DFT results

r2SCAN ΔSCF on r2SCAN+rVV10 geometries run on adsorbate-free β-Si3N4(0001), C atom (bonded to 2 H, N and C; C-N 1.52 Å, C-C 1.52 Å; one of 3 alike) of intact adsorbed SiH2(NEt2)2, coverage 0.67 × 10¹⁴ cm⁻² (remark: its lab check passed, but had no case like this; the surface is metastable, as it has a lower form; partly dissociated, with a bond stretched by over 18%; at best metastable, as a reacted form is lower) finished: core-level C 1s binding energy (from the vacuum level of the adsorbate-free surface, calibrated to one measured line) = 291.48 eV